{"formula": "gaseous HBr", "xc": "PBE0-D3(BJ)", "d_Br-H [Å]": 1.42}